Calculated properties

At the PET-MAD-S 1.6 (machine-learned potential) level, In3PAsSb in Imm2 shows a Voigt–Reuss–Hill shear modulus of 25.24 GPa, an E$_{Hill}$ of 65.51 GPa, a Poisson's ratio (Voigt–Reuss–Hill average) of 0.298, a hardness (Vickers, empirical estimate) of 3.812 GPa, a v$_L$ (polycrystal) of 4.040 km s⁻¹ and a polycrystalline transverse sound velocity of 2.169 km s⁻¹.